Computed values

0.25 ML O(hcp)/Ru(0001)-(2×2), surface Ru atom (bonded to 9 Ru, and to N of the adsorbate; 1.1 Å below the adsorbate-free surface's top heavy atom) beside intact adsorbed NMe3, coverage 0.99 × 10¹⁴ cm⁻² by r2SCAN on r2SCAN+rVV10 geometries → ground-state Bader charge of Ru 0.11 e, Bader charge of Ru with the core hole (hole charge included) -0.17 e
bare RuAl(110), surface Ru atom (bonded to 6 Al and 4 Ru, and to S of the adsorbate; 0.1 Å above the adsorbate-free surface's top heavy atom) beside reacted EtSH (split into C2H5S (on Ru) and H (on Ru)), coverage 1.00 per nm² by r2SCAN on r2SCAN+rVV10 geometries (remark: other products may be lower) → ground-state Bader charge of Ru -1.48 e, Bader charge of Ru with the core hole (hole charge included) -1.38 e